r2SCAN predicts that TaNb5C4 (C2/m) has an elastic shear modulus of 140 GPa and a modulus of elasticity of 353 GPa. the study of adsorption in HSE06+D4 (starting from r2SCAN's structures) gives the (201) intermetallic Lu2Ag2Sn surface (P4/mbm, #127) a hydrogen adsorption energy E_ads at the HSE06-D4 level of -0.87 eV, a nitrogen adsorption energy E_ads at the HSE06-D4 level of -1.54 eV and a HSE06+D4 adsorption energy difference (H minus N) of 0.67 eV. r2SCAN+rVV10 gives barium phosphide (Ba5P4) (Pnma, #62) a calculated density of 4.64 g/cm3, an energy relative to competing phases of -19 meV/atom and a crystal binding energy relative to isolated atoms of 4.10 eV per atom. r2SCAN gives Hf2NbSi2 (P4/mbm) a weighted surface energy of the Wulff shape of 2.34 J m⁻², a flatness of the Wulff construction of 1.02, an elongation of the Wulff shape of 1, an equilibrium morphology sphericity of 0.96 and a formation energy E_f of 5 nm NPs of -0.548 eV per atom. r2SCAN predicts that the (301) surface of neodymium scandium silicide (Nd2ScSi2) (P4/mbm, #127) has a surface energy γ of 1.3 J m⁻². r2SCAN+rVV10 predicts that the (110) surface of In2GeTe (I-42d) has a semilocal EA of 4.57 eV and a semi-local DFT ionization potential (IP) of 4.81 eV. r2SCAN gives intermetallic Y2MgIr2 (P4/mbm, #127) an atomic volume of 21 Å³ per atom. r2SCAN predicts that the (010) surface of dysprosium iron germanide (DyFe6Ge6) (Cmcm, #63) (remark: on the DyFe2Ge2 side of (010), O next to Dy and Fe, H to Dy, Fe and Ge) has a r2SCAN final-state (FS) energy of H2O split into neighbouring adsorbates of -0.85 eV. r2SCAN predicts that erbium iron silicide (Er2FeSi2) (C2/m, #12) has an elastic shear modulus of 72 GPa and a modulus of elasticity of 174 GPa. r2SCAN gives the (100) D03 Mn3Si surface a surface energy γ of 1.7 J m⁻². r2SCAN predicts that Na3CaMnN3 (C2/m) has a calculated density of 2.48 g/cm3, an energy relative to competing phases of 78 meV/atom, a crystal binding energy relative to isolated atoms of 3.30 eV per atom and a DOS at EF of 0.31 per eV per atom. r2SCAN gives Bi1 C16 Nb8 Ti7 (P-1, #2) a bulk modulus of 263 GPa.